Simulation summary

Crystal  Symmetry  Method  Volume [Å³ per atom]
Ca2SnSe3  P-3m1  r2SCAN+rVV10  26.4
BaPt2Ga  Pmmn  r2SCAN  23.8